Calculated properties

Within r2SCAN, MnFe7 (Pmmm) is found to have a volume of 12.1 Å³ per atom.